First-principles data

| crystal | space group | case | method | remark | result |
|---|---|---|---|---|---|
| rhombohedral Ga1 In6 N7 | R-3, rhombohedral | Ti atom occupying an In lattice site, 1 out of 12 | optB88-vdW | doubtful: it includes the strain energy of another functional's geometry | substitution energy -3.11 eV |
| RuWO5 | Pmma | (110) surface, 4.0 Å film | N12 | - | DOS within ~0.2 eV of EF 0.405 states/eV per atom |
| cubic Al1 Co2 Si1 | Fm-3m, cubic | neutral Co on the Al site, 32 atoms per supercell | HSE06 | - | DOS within ~0.4 eV of EF 0.229 states/eV per atom; spin polarization near the Fermi level 27.93 %; total spin moment per cell 13.14 μB; largest on-site spin moment 1.839 μB |
| ScZn3GaO6 | R3m | neutral Zn vacancy (site 3 of 3), 33-atom cell, from the pure elements | r²SCAN+rVV10 | doubtful: it includes the strain energy of another functional's geometry | formation energy E_f 6.41 eV |
| Ge9C | Cm | neutral Ge vacancy (site 4 of 5), 30-atom cell, Ge-rich | r2SCAN | - | formation energy E_f 2.63 eV |
| Ag2Cu3Al8 | Cmmm | (110) surface, 20.5 Å film | PBEsol | - | DOS within ~0.2 eV of EF 0.279 states/eV per atom |
| Be2Ru | P63/mmc | (10-10) surface, 7.5 Å film | HSE06 | - | workfunction 4.41 eV |
| trigonal Mg2 O4 Si1 | P-3m1, trigonal | Be atom occupying a Si lattice site, 1 out of 6 | PBEsol | - | total spin moment per cell 2 μB; largest on-site spin moment 0.400 μB |
| RuIrCu3Al5 | Cm | - | optPBE-vdW | doubtful: it includes the strain energy of another functional's geometry | E_f -0.42 eV/atom |
| TiNiCo6 | Fm-3m | - | RPA@PBEsol | doubtful: it includes the strain energy of another functional's geometry | formation energy referenced to the Pm-3m phases of TiCo3 and NiCo3 23.29 meV per atom |
| M'-LuTaO4 | P2/c, monoclinic | Na atom occupying a Lu lattice site, 1 out of 4 | PBEsol | - | total spin moment per cell 1.987 μB; largest on-site spin moment 0.345 μB |
| monoclinic Be8 O7 P1 | Cc, monoclinic | intermediate defect pair | TPSS | doubtful: it includes the strain energy of another functional's geometry | pair binding energy (negative = bound) -1.282 eV |